- the gas-phase dissociation BMe3(NMe3) → BMe2(NMe3) + CH3: PBE0-D3(BJ)//ωB97X-D3(BJ) (remark: not checked against measurements) bond dissociation energy at 0 K 3.86 eV
- silicon, W interstitial, charge +1, spin 1/2, about C3v symmetry, nucleus: W with 10 Si at 2.43 to 2.79 Å, part of the defect and with the most spin: r2SCAN on HSE06 geometries (remark: transition-metal guests' couplings missed their lab check; sensitive to the k-mesh; rough, as it's sensitive to the k-mesh; the orbital term is left out, and may be large; the isotropic part lacks core polarization; in a test radical the isotropic part was over 25% off the all-electron value) axial ¹⁸³W hyperfine coupling b (A∥ = a + 2b) 5.10 MHz
- solid Cu(tfac)2, crystalline molecular solid, P-1 symmetry, primitive-cell Z = 1: r2SCAN-D4//rev-vdW-DF2 (remark: the same calculation in rev-vdW-DF2 missed its lab check on differences between like compounds; melting and decomposition are ignored; this method overstates metal-organics' vapor pressures, on average over tenfold; a very soft mode may overstate the entropy and pressure) log10 of the vapor pressure in Pa (25 °C) -3.1, log10 of the vapor pressure in Pa (75 °C) 0.0, log10 of the vapor pressure in Pa (125 °C) 2.3, log10 of the vapor pressure in Pa (175 °C) 4.0, sublimation temperature at a vapor pressure of 1 Torr 394 K
- amorphous InGaZnO4, In atom (bonded to 5 O; to 6 O without the defect; 3.67 Å from the defect) at interstitial H (charge -1; as a hydroxyl; nearest metals Ga at 2.5 Å, Ga at 2.7 Å, In at 2.7 Å, Zn at 2.7 Å and Ga at 2.8 Å): r²SCAN (remark: not checked against measurements; a learned potential made the glass; it may ionize in a larger cell; metals trap two of the electrons, and in HSE06 such forms are almost never as stable as charge +1; includes a lasting rearrangement of the glass; without the cell's charged background, about 0.2 eV higher per unit of positive charge; with the core hole its sign may differ) initial-state In 1s binding-energy shift (relative to its element's mean in the defect-free film) 0.01 eV, initial-state In 1s binding-energy shift (relative to the same atom without the defect) 0.22 eV
- amorphous WO3 with an OH density of 4.1 nm⁻², as a model of native W oxide, reaction EtOH → OEt* + H* (by O-H scission; EtOH = ethanol), cell footprint 1.46 nm²: rev-vdW-DF2//r2SCAN+rVV10 (remark: r2SCAN+rVV10 missed its lab check on barriers; one patch of a glass that a learned potential made) activation barrier (from the adsorbed state) 1.11 eV, transition-state energy (relative to the separated reactants) 0.22 eV
- a-In-Zn-O (cation ratio In:Zn = 1:5), O atom (bonded to 4 Zn at 1.89 to 2.02 Å), defect-free, melt-quenched sample 2: HSE06 on r2SCAN geometries (remark: such values missed their lab check; a learned potential made the glass) quadrupole coupling C_Q of ¹⁷O -1.52 MHz
- gaseous As4⁻, doublet, anion of: tetraarsenic: ωB97X-D3(BJ) harmonic wavenumber (mode 1 of 6 in ascending order) 131 cm-1, harmonic wavenumber (mode 2 of 6 in ascending order) 210 cm-1, harmonic wavenumber (mode 3 of 6 in ascending order) 261 cm-1, harmonic wavenumber (mode 4 of 6 in ascending order) 262 cm-1, harmonic wavenumber (mode 5 of 6 in ascending order) 290 cm-1, harmonic wavenumber (mode 6 of 6 in ascending order) 374 cm-1
- amorphous SiO2 with 4.1 OH per nm², etch step (*O)2Si(OH)2 + HF(g) → (*O)2SiF(OH) + H2O(g) (HF replacing OH), at a site where one Si atom starts bonded to O at 1.60, O at 1.63, O at 1.64, O at 1.64 Å, 1.45 nm² cell: rev-vdW-DF2//r2SCAN+rVV10 (remark: r2SCAN+rVV10 missed its lab check on barriers; one patch of a glass that a learned potential made; one site of one small amorphous model; the surface is metastable, as it has a lower form) activation barrier (from the adsorbed state) 0.81 eV, transition-state energy (relative to the separated reactants) 0.25 eV, reverse barrier (from the adsorbed products) 0.48 eV